Simulation summary

We ran r²SCAN on He interstitial at the Si-core 90° Shockley partial dislocation in silicon carbide (SiC) [F-43m] (Burgers vector 1/6⟨112⟩, line along ⟨110⟩, glide plane (111), core structure: glide set, with the double-period reconstruction, one defect per 12.3 Å of line) and found that its He nearest-neighbour distance at the dislocation core (q = 0) is 2.11 angstrom, its Löwdin Q(He), core site, charge state 0 is 0.09 e, its distance from the dislocation core center to the most stable site, q = 0 is 1.6 angstrom and its percentage excess in Voronoi volume, in the pristine core, at its preferred site in charge state 0 is 5.3 %.

We ran r²SCAN on He interstitial at the 90° Shockley partial dislocation in silicon (Si) [Fd-3m] (Burgers vector 1/6⟨112⟩, line along ⟨110⟩, glide plane (111), core structure: glide set, with the single-period reconstruction, one defect per 15.4 Å of line) and found that its nearest-neighbour distance of He in the bulk, charge state 0 is 2.40 angstrom, its Löwdin atomic charge on He in the bulk (q = 0) is 0.06 e and its ΔV_rel (bulk, q = 0) is 4.4 Å^3.